Computed values

Calculations on O7 Pb2 Ta2 (space group Fd3̄m, No. 227) (same cell size and shape as Cd₂Ta₂O₇) with DFT-PBEsol yield an average distance from each atom to its closest neighbor of 2.037 Å and a mean Pb-site bond distance (CN = 2) of 2.247 Å. With DFT-PBE, we obtain for In1 O4 V1 (space group Cmmm, No. 65) (same cell size and shape as GaVO₄) an average distance from each atom to its closest neighbor of 1.848 Å and a mean In-site bond distance (CN = 6) of 2.058 Å. Calculations on Al2 Ni1 Ru1 (space group Cmmm, No. 65) (+3% strain along [100], no Poisson relaxation) with DFT-PBEsol yield an average distance from each atom to its closest neighbor of 2.533 Å, a shortest Ni–neighbor distance in the first coordination shell of 2.534 Å and a maximum first-shell bond length around nickel of 3.025 Å. With DFT-r2SCAN, we obtain for C3 Nb2 Ta1 (space group C2/m, No. 12) (same cell size and shape as TaNb₂N₃) an average distance from each atom to its closest neighbor of 2.204 Å and a mean C-site bond distance (CN = 6) of 2.211 Å.